Calculated properties

formula  space group  case  theory  hole mass in HSE06 without spin-orbit coupling, in the lightest direction [mₑ]  assured density-of-states mass of the holes in HSE06 without spin-orbit coupling [mₑ]  complexity factor of the holes in HSE06 without spin-orbit coupling  assured complexity factor of the holes in HSE06 without spin-orbit coupling  least vertical distance from the holes' band to the next, near its edge, in HSE06 without spin-orbit coupling [eV]
rhombohedral KPd$_2$O$_3$  R$\bar{3}$m  carriers: holes  DFT-HSE06  1.58  4.97  5.1  4.0  0.00